Simulation summary

formula, space group, method, remark, result, lab value
Sn2ClF5, I4mm, PBEsol, without LO-TO splitting, maximum zone-center phonon frequency (no LO-TO splitting) 511 cm^-1, -
stannite Cu2ZnSiTe4, I-42m, r²SCAN0, -, "calculated direct gap E_g,dir 1.919 eV", "band gap = 1.47 eV (stannite, 300 K, direct)"
ZrTiBr8, P2, MACE-MPA-0+D3(BJ) (machine-learned potential), -, formation enthalpy -1.58 eV per atom, -
LaAu2In2, I4/mmm, PBEsol, -, resistivity–mean free path product in the basal plane 11.37 10⁻¹⁶ Ω m²; ρλ along the c-axis 21.07 10⁻¹⁶ Ω m²; ν (Hill average) 0.383; longitudinal wave velocity of the polycrystalline aggregate 3.354 km s⁻¹; polycrystalline shear wave velocity 1.459 km s⁻¹; Debye temperature from elastic constants 171.6 K, -